First-principles data

[DFT-HSE06] α-quartz silica, B_Si–C_O pair, charge 0, spin 1/2, about C1 symmetry, nucleus: Si with 3 O at 1.62 to 1.63 Å and 1 C at 1.85 Å, 1.85 Å from the atom with the most spin (remark: the isotropic part lacks core polarization): Fermi-contact hyperfine coupling a for silicon-29 = 55.4 MHz, anisotropic ²⁹Si hyperfine constant b (A∥ = a + 2b) = -3.33 MHz
[LC-ωPBE-D3(BJ)/SMD//B3LYP-D4 with no outer waters and a literature proton hydration energy] acid dissociation [SbF2(OH)(H2O)2] ⇌ [SbF2(OH)2]⁻ + H2O + H⁺ in aqueous solution (remark: the same calculation in ωB97M-V/SMD missed its lab check; the method's mean absolute error on like measurements is 4.1 log units): pKa value at 25 °C = 4.6